{"formula": "β-Ga2O3", "case": "Sb_Ga, lowest-energy configuration for each charge state", "xc": "HSE06", "remark": "not checked against measurements", "transition level above the valence band top at a hydrostatic volume change of -1.5% (+2/0) [eV]": 3.611, "transition level above the valence band top at a hydrostatic volume change of +1.5% (+2/0) [eV]": 3.449, "transition level above the valence band top at -2% biaxial strain in the (001) plane (+2/0) [eV]": 3.704, "transition level above the valence band top at +2% biaxial strain in the (001) plane (+2/0) [eV]": 3.250, "transition level above the valence band top at -1% strain under uniaxial stress along [100] (+2/0) [eV]": 3.560, "transition level above the valence band top at +1% strain under uniaxial stress along [100] (+2/0) [eV]": 3.496}
{"formula": "hafnon (HfSiO4)", "case": "H_i, lowest-energy configuration for each charge state", "xc": "HSE06", "remark": "not checked against measurements", "transition level above the valence band top at a hydrostatic volume change of -1.5% (+1/-1) [eV]": 4.774, "transition level above the valence band top at a hydrostatic volume change of +1.5% (+1/-1) [eV]": 4.753, "transition level above the valence band top at -2% biaxial strain in the (001) plane (+1/-1) [eV]": 4.705, "transition level above the valence band top at +2% biaxial strain in the (001) plane (+1/-1) [eV]": 4.809, "transition level above the valence band top at -1% strain under uniaxial stress along [100] in the most favourable orientation (+1/-1) [eV]": 4.755, "transition level above the valence band top at +1% strain under uniaxial stress along [100] in the most favourable orientation (+1/-1) [eV]": 4.782}
{"formula": "Ge", "case": "C_i, lowest-energy configuration for each charge state", "xc": "HSE06", "remark": "the spin is unsure", "transition level above the valence band top at a hydrostatic volume change of -1.5% (+1/0) [eV]": 0.277, "transition level above the valence band top at a hydrostatic volume change of +1.5% (+1/0) [eV]": 0.299, "transition level above the valence band top at -2% biaxial strain in the (001) plane in the most favourable orientation (+1/0) [eV]": 0.129, "transition level above the valence band top at +2% biaxial strain in the (001) plane in the most favourable orientation (+1/0) [eV]": 0.043, "transition level above the valence band top at -1% strain under uniaxial stress along [110] in the most favourable orientation (+1/0) [eV]": 0.214, "transition level above the valence band top at +1% strain under uniaxial stress along [110] in the most favourable orientation (+1/0) [eV]": 0.236}
{"formula": "bixbyite In2O3", "sg": "Ia-3, no. 206", "case": "Cd_In, lowest-energy configuration for each charge state", "xc": "HSE06", "remark": "the supercell may bias an open shell's anisotropy; not checked against measurements", "transition level above the valence band top at a hydrostatic volume change of -1.5% (0/-1) [eV]": 0.913, "transition level above the valence band top at a hydrostatic volume change of +1.5% (0/-1) [eV]": 0.861, "transition level above the valence band top at -2% biaxial strain in the (001) plane in the most favourable orientation (0/-1) [eV]": 0.890, "transition level above the valence band top at +2% biaxial strain in the (001) plane in the most favourable orientation (0/-1) [eV]": 0.839, "transition level above the valence band top at -1% strain under uniaxial stress along [110] in the most favourable orientation (0/-1) [eV]": 0.897, "transition level above the valence band top at +1% strain under uniaxial stress along [110] in the most favourable orientation (0/-1) [eV]": 0.887}
{"formula": "diamond cubic Si", "sg": "Fd-3m", "case": "interstitial Zn, in its lowest form at each charge", "xc": "HSE06", "transition level above the valence band top at a hydrostatic volume change of -1.5% (+1/0) [eV]": 0.701, "transition level above the valence band top at a hydrostatic volume change of +1.5% (+1/0) [eV]": 0.714, "transition level above the valence band top at -2% biaxial strain in the (001) plane (+1/0) [eV]": 0.577, "transition level above the valence band top at +2% biaxial strain in the (001) plane (+1/0) [eV]": 0.522, "transition level above the valence band top at -1% strain under uniaxial stress along [110] (+1/0) [eV]": 0.628, "transition level above the valence band top at +1% strain under uniaxial stress along [110] (+1/0) [eV]": 0.666}
{"formula": "zinc-blende Si0.5Ge0.5", "sg": "F-43m, no. 216", "case": "Ru_Si, alloy with ordered site occupancies, energetically preferred defect structure taken separately for each charge", "xc": "HSE06", "remark": "the same atoms are lower as another defect; a charge isn't stable at this strain; not checked against measurements", "transition level above the valence band top at a hydrostatic volume change of -1.5% (0/-1) [eV]": 1.077, "transition level above the valence band top at -2% biaxial strain in the (001) plane in the most favourable orientation (0/-1) [eV]": 0.882, "transition level above the valence band top at +2% biaxial strain in the (001) plane in the most favourable orientation (0/-1) [eV]": 0.812}
{"formula": "B1 N1", "sg": "F-43m, no. 216", "case": "C_N-O_N associate, lowest-energy configuration for each charge state", "xc": "HSE06", "remark": "not checked against measurements", "transition level above the valence band top at a hydrostatic volume change of -1.5% (+1/0) [eV]": 0.263, "transition level above the valence band top at a hydrostatic volume change of +1.5% (+1/0) [eV]": 0.286, "transition level above the valence band top at -2% biaxial strain in the (001) plane in the most favourable orientation (+1/0) [eV]": 0.251, "transition level above the valence band top at +2% biaxial strain in the (001) plane in the most favourable orientation (+1/0) [eV]": 0.173, "transition level above the valence band top at -1% strain under uniaxial stress along [110] in the most favourable orientation (+1/0) [eV]": 0.258, "transition level above the valence band top at +1% strain under uniaxial stress along [110] in the most favourable orientation (+1/0) [eV]": 0.242}
{"formula": "β-Si3N4", "sg": "P63/m", "case": "C on N's site next to O on N's site, in its lowest form at each charge", "xc": "HSE06", "remark": "the pair may not be bound; the supercell may bias an open shell's anisotropy; not checked against measurements", "transition level above the valence band top at a hydrostatic volume change of -1.5% (+1/0) [eV]": 1.190, "transition level above the valence band top at a hydrostatic volume change of +1.5% (+1/0) [eV]": 1.219, "transition level above the valence band top at -2% biaxial strain in the (001) plane (+1/0) [eV]": 1.136, "transition level above the valence band top at +2% biaxial strain in the (001) plane (+1/0) [eV]": 1.250, "transition level above the valence band top at -1% strain under uniaxial stress along [100] in the most favourable orientation (+1/0) [eV]": 1.159, "transition level above the valence band top at +1% strain under uniaxial stress along [100] in the most favourable orientation (+1/0) [eV]": 1.191}
{"formula": "alpha-Al2O3", "sg": "R-3c", "case": "Si on Al's site, in its lowest form at each charge", "xc": "HSE06", "remark": "not checked against measurements", "transition level above the valence band top at a hydrostatic volume change of -1.5% (+1/-1) [eV]": 7.215, "transition level above the valence band top at a hydrostatic volume change of +1.5% (+1/-1) [eV]": 6.931, "transition level above the valence band top at -2% biaxial strain in the (001) plane (+1/-1) [eV]": 7.364, "transition level above the valence band top at +2% biaxial strain in the (001) plane (+1/-1) [eV]": 6.547, "transition level above the valence band top at -1% strain under uniaxial stress along [100] (+1/-1) [eV]": 7.124, "transition level above the valence band top at +1% strain under uniaxial stress along [100] (+1/-1) [eV]": 6.981}
{"formula": "InGaZnO4 (indium gallium zinc oxide)", "sg": "P2/m, no. 10", "case": "Pt_Ga, ordered-cation model, ground-state structure for each q", "xc": "HSE06", "remark": "the supercell may bias an open shell's anisotropy; not checked against measurements", "transition level above the valence band top at a hydrostatic volume change of -1.5% (0/-1) [eV]": 2.466, "transition level above the valence band top at a hydrostatic volume change of +1.5% (0/-1) [eV]": 2.418, "transition level above the valence band top at -2% biaxial strain in the (001) plane (0/-1) [eV]": 2.630, "transition level above the valence band top at +2% biaxial strain in the (001) plane (0/-1) [eV]": 2.250, "transition level above the valence band top at -1% strain under uniaxial stress along [100] (0/-1) [eV]": 2.465, "transition level above the valence band top at +1% strain under uniaxial stress along [100] (0/-1) [eV]": 2.423}
{"formula": "cubic Y2O3", "sg": "Ia-3", "case": "vacancy of O, in its lowest form at each charge", "xc": "HSE06", "remark": "the supercell may bias an open shell's anisotropy; not checked against measurements", "transition level above the valence band top at a hydrostatic volume change of -1.5% (+2/+1) [eV]": 3.020, "transition level above the valence band top at a hydrostatic volume change of +1.5% (+2/+1) [eV]": 3.088, "transition level above the valence band top at -2% biaxial strain in the (001) plane in the most favourable orientation (+2/+1) [eV]": 3.000, "transition level above the valence band top at +2% biaxial strain in the (001) plane in the most favourable orientation (+2/+1) [eV]": 3.064, "transition level above the valence band top at -1% strain under uniaxial stress along [110] in the most favourable orientation (+2/+1) [eV]": 3.055, "transition level above the valence band top at +1% strain under uniaxial stress along [110] in the most favourable orientation (+2/+1) [eV]": 3.069}
{"formula": "monoclinic HfO2", "sg": "P21/c", "case": "S on O's site, in its lowest form at each charge", "xc": "HSE06", "remark": "not checked against measurements", "transition level above the valence band top at a hydrostatic volume change of -1.5% (+2/0) [eV]": 2.015, "transition level above the valence band top at a hydrostatic volume change of +1.5% (+2/0) [eV]": 2.069, "transition level above the valence band top at -2% biaxial strain in the (001) plane (+2/0) [eV]": 2.176, "transition level above the valence band top at +2% biaxial strain in the (001) plane (+2/0) [eV]": 1.974, "transition level above the valence band top at -1% strain under uniaxial stress along [100] (+2/0) [eV]": 2.044, "transition level above the valence band top at +1% strain under uniaxial stress along [100] (+2/0) [eV]": 2.037}
{"formula": "AlN (aluminum nitride)", "case": "Ni_Al, lowest-energy configuration for each charge state", "xc": "HSE06", "remark": "not checked against measurements", "transition level above the valence band top at a hydrostatic volume change of -1.5% (-1/-2) [eV]": 4.810, "transition level above the valence band top at a hydrostatic volume change of +1.5% (-1/-2) [eV]": 4.732, "transition level above the valence band top at -2% biaxial strain in the (001) plane (-1/-2) [eV]": 4.984, "transition level above the valence band top at +2% biaxial strain in the (001) plane (-1/-2) [eV]": 4.505, "transition level above the valence band top at -1% strain under uniaxial stress along [100] in the most favourable orientation (-1/-2) [eV]": 4.827, "transition level above the valence band top at +1% strain under uniaxial stress along [100] in the most favourable orientation (-1/-2) [eV]": 4.732}
{"formula": "4H-SiC", "case": "O_i-O_i associate, lowest-energy configuration for each charge state", "xc": "HSE06", "remark": "not checked against measurements", "transition level above the valence band top at a hydrostatic volume change of -1.5% (0/-2) [eV]": 2.393, "transition level above the valence band top at a hydrostatic volume change of +1.5% (0/-2) [eV]": 2.369, "transition level above the valence band top at -2% biaxial strain in the (001) plane (0/-2) [eV]": 2.474, "transition level above the valence band top at +2% biaxial strain in the (001) plane (0/-2) [eV]": 2.110, "transition level above the valence band top at -1% strain under uniaxial stress along [100] in the most favourable orientation (0/-2) [eV]": 2.311, "transition level above the valence band top at +1% strain under uniaxial stress along [100] in the most favourable orientation (0/-2) [eV]": 2.292}
{"formula": "C", "sg": "Fd-3m, no. 227", "case": "F_C, lowest-energy configuration for each charge state", "xc": "HSE06", "transition level above the valence band top at a hydrostatic volume change of -1.5% (+1/0) [eV]": 1.287, "transition level above the valence band top at a hydrostatic volume change of +1.5% (+1/0) [eV]": 1.222, "transition level above the valence band top at -2% biaxial strain in the (001) plane in the most favourable orientation (+1/0) [eV]": 1.353, "transition level above the valence band top at +2% biaxial strain in the (001) plane in the most favourable orientation (+1/0) [eV]": 0.954, "transition level above the valence band top at -1% strain under uniaxial stress along [110] in the most favourable orientation (+1/0) [eV]": 1.234, "transition level above the valence band top at +1% strain under uniaxial stress along [110] in the most favourable orientation (+1/0) [eV]": 1.170}
{"formula": "Si2N2O", "sg": "Cmc21", "case": "vacancy of O next to a vacancy of O, in its lowest form at each charge", "xc": "HSE06", "remark": "its two charges lie on unlike sites or axes; not checked against measurements", "transition level above the valence band top at a hydrostatic volume change of -1.5% (+2/0) [eV]": 1.226, "transition level above the valence band top at a hydrostatic volume change of +1.5% (+2/0) [eV]": 1.387, "transition level above the valence band top at -2% biaxial strain in the (001) plane (+2/0) [eV]": 1.139, "transition level above the valence band top at +2% biaxial strain in the (001) plane (+2/0) [eV]": 1.614, "transition level above the valence band top at -1% strain under uniaxial stress along [100] (+2/0) [eV]": 1.255, "transition level above the valence band top at +1% strain under uniaxial stress along [100] (+2/0) [eV]": 1.348}
{"formula": "monoclinic ZrO2", "case": "Pb_Zr, lowest-energy configuration for each charge state", "xc": "HSE06", "remark": "not checked against measurements", "transition level above the valence band top at a hydrostatic volume change of -1.5% (0/-2) [eV]": 3.219, "transition level above the valence band top at a hydrostatic volume change of +1.5% (0/-2) [eV]": 2.997, "transition level above the valence band top at +2% biaxial strain in the (001) plane (0/-2) [eV]": 2.831, "transition level above the valence band top at -1% strain under uniaxial stress along [100] (0/-2) [eV]": 3.174, "transition level above the valence band top at +1% strain under uniaxial stress along [100] (0/-2) [eV]": 3.034}
{"formula": "GaP (gallium phosphide)", "case": "O_P, lowest-energy configuration for each charge state", "xc": "HSE06", "remark": "not checked against measurements", "transition level above the valence band top at a hydrostatic volume change of -1.5% (+1/0) [eV]": 1.362, "transition level above the valence band top at a hydrostatic volume change of +1.5% (+1/0) [eV]": 1.408, "transition level above the valence band top at -1% strain under uniaxial stress along [110] in the most favourable orientation (+1/0) [eV]": 1.313, "transition level above the valence band top at +1% strain under uniaxial stress along [110] in the most favourable orientation (+1/0) [eV]": 1.356}
{"formula": "alpha-CaF2", "case": "O_F, lowest-energy configuration for each charge state", "xc": "HSE06", "remark": "the supercell may bias an open shell's anisotropy; not checked against measurements", "transition level above the valence band top at a hydrostatic volume change of -1.5% (0/-1) [eV]": 4.214, "transition level above the valence band top at a hydrostatic volume change of +1.5% (0/-1) [eV]": 4.155, "transition level above the valence band top at -2% biaxial strain in the (001) plane in the most favourable orientation (0/-1) [eV]": 4.222, "transition level above the valence band top at +2% biaxial strain in the (001) plane in the most favourable orientation (0/-1) [eV]": 4.098, "transition level above the valence band top at -1% strain under uniaxial stress along [110] in the most favourable orientation (0/-1) [eV]": 4.191, "transition level above the valence band top at +1% strain under uniaxial stress along [110] in the most favourable orientation (0/-1) [eV]": 4.174}
{"formula": "ordered Hf0.5Zr0.5O2", "sg": "Pc, no. 7", "case": "W_Hf-V_Zr associate, alloy with ordered site occupancies, energetically preferred defect structure taken separately for each charge", "xc": "HSE06", "remark": "the supercell may bias an open shell's anisotropy; not checked against measurements", "transition level above the valence band top at a hydrostatic volume change of -1.5% (-2/-3) [eV]": 3.599, "transition level above the valence band top at a hydrostatic volume change of +1.5% (-2/-3) [eV]": 3.632, "transition level above the valence band top at -2% biaxial strain in the (001) plane (-2/-3) [eV]": 3.589, "transition level above the valence band top at +2% biaxial strain in the (001) plane (-2/-3) [eV]": 3.725, "transition level above the valence band top at -1% strain under uniaxial stress along [100] (-2/-3) [eV]": 3.536, "transition level above the valence band top at +1% strain under uniaxial stress along [100] (-2/-3) [eV]": 3.682}
{"formula": "alpha-quartz SiO2", "sg": "P3221", "case": "interstitial O, in its lowest form at each charge", "xc": "HSE06", "remark": "the supercell may bias an open shell's anisotropy; not checked against measurements", "transition level above the valence band top at a hydrostatic volume change of -1.5% (-1/-2) [eV]": 4.466, "transition level above the valence band top at a hydrostatic volume change of +1.5% (-1/-2) [eV]": 4.337, "transition level above the valence band top at -2% biaxial strain in the (001) plane (-1/-2) [eV]": 4.694, "transition level above the valence band top at -1% strain under uniaxial stress along [100] in the most favourable orientation (-1/-2) [eV]": 4.487, "transition level above the valence band top at +1% strain under uniaxial stress along [100] in the most favourable orientation (-1/-2) [eV]": 4.345}
{"formula": "wurtzite GaN", "sg": "P63mc", "case": "Co on Ga's site, in its lowest form at each charge", "xc": "HSE06", "remark": "not checked against measurements", "transition level above the valence band top at a hydrostatic volume change of -1.5% (0/-1) [eV]": 1.528, "transition level above the valence band top at a hydrostatic volume change of +1.5% (0/-1) [eV]": 1.450, "transition level above the valence band top at -2% biaxial strain in the (001) plane (0/-1) [eV]": 1.500, "transition level above the valence band top at +2% biaxial strain in the (001) plane (0/-1) [eV]": 1.328, "transition level above the valence band top at -1% strain under uniaxial stress along [100] in the most favourable orientation (0/-1) [eV]": 1.462, "transition level above the valence band top at +1% strain under uniaxial stress along [100] in the most favourable orientation (0/-1) [eV]": 1.453}
{"formula": "InP (indium phosphide)", "case": "V_P-H_i associate, lowest-energy configuration for each charge state", "xc": "HSE06", "transition level above the valence band top at a hydrostatic volume change of -1.5% (+2/0) [eV]": 0.666, "transition level above the valence band top at a hydrostatic volume change of +1.5% (+2/0) [eV]": 0.848, "transition level above the valence band top at +2% biaxial strain in the (001) plane in the most favourable orientation (+2/0) [eV]": 0.688, "transition level above the valence band top at -1% strain under uniaxial stress along [110] in the most favourable orientation (+2/0) [eV]": 0.643, "transition level above the valence band top at +1% strain under uniaxial stress along [110] in the most favourable orientation (+2/0) [eV]": 0.740}
{"formula": "MgO", "sg": "Fm-3m", "case": "N on O's site next to a vacancy of Mg, in its lowest form at each charge", "xc": "HSE06", "remark": "the supercell may bias an open shell's anisotropy; not checked against measurements", "transition level above the valence band top at a hydrostatic volume change of -1.5% (+1/-1) [eV]": 1.987, "transition level above the valence band top at a hydrostatic volume change of +1.5% (+1/-1) [eV]": 2.029, "transition level above the valence band top at -2% biaxial strain in the (001) plane in the most favourable orientation (+1/-1) [eV]": 1.957, "transition level above the valence band top at +2% biaxial strain in the (001) plane in the most favourable orientation (+1/-1) [eV]": 2.021, "transition level above the valence band top at -1% strain under uniaxial stress along [110] in the most favourable orientation (+1/-1) [eV]": 1.987, "transition level above the valence band top at +1% strain under uniaxial stress along [110] in the most favourable orientation (+1/-1) [eV]": 1.953}